Calculations on InGa5Al2N8 (space group P-4m2) with r2SCAN yield a lattice parameter a of 6.406 Å and a c-axis length of 4.521 Å.
Calculations on elpasolite-type F$_{6}$FeK$_{2}$Li with r2SCAN yield a lattice parameter a of 7.981 Å.